{"compound": "α-cristobalite SiO2(101) with 4.9 single silanols per nm²", "system": "band of the O-H stretch of weakly hydrogen-bonded OH bonded to Si (the lower in wavenumber of 2 such; 2 modes per cell) at the reacting site before the step O-SiMe3* + Sn(NMe2)4 → O-Sn(NMe2)3* + SiMe3(NMe2) (earlier: SiMe3(NMe2) binds at O-H and loses NMe2 as HNMe2), 1.6 nm² cell", "method": "r2SCAN+rVV10", "remark": "not checked against measurements", "infrared intensity (per cell, field normal to the surface) [km/mol]": 31}
{"compound": "wurtzite GaN", "space_group": "P6₃mc, No. 186", "system": "Ca_{Ga}-Al_{Ga} pair, charge state 0, total spin 1/2, approximate point group C1", "method": "PBEsol on HSE06 geometries", "net spin on all the Al atoms [electrons]": 0.00, "net spin on all the Ca atoms [electrons]": 0.03, "net spin on all the Ga atoms [electrons]": 0.00, "net spin on all the N atoms [electrons]": 0.97}
{"compound": "insertion reaction Ta(CH₃)₃Cl₂ + SiCl₂ → Ta(SiCl₂CH₃)(CH₃)₂Cl₂ in the gas phase", "method": "PW6B95-D3(BJ) on a saddle from the learned potential OrbMol-v2", "remark": "not checked against measurements; DFT didn't confirm this saddle", "transition-state electronic energy relative to the separated reactants (singlet path) [kJ/mol]": -19.8}
{"compound": "monoclinic Ga₂O₃", "system": "Fe_{Ga}-C_{O} pair, charge +3, spin 2, on the Ga site with 6 O at a mean 2.00 Å and the O site with 3 Ga at a mean 1.87 Å, about Cs symmetry, nucleus: Ga with 5 O at 1.88 to 2.03 Å, 3.52 Å from the atom with the most spin, mean of 2 alike", "method": "r2SCAN on HSE06 geometries", "quadrupole coupling eQVzz/h of ⁶⁹Ga [MHz]": 21.0, "net spin on the atom (in its Voronoi cell) [electrons]": 0.004}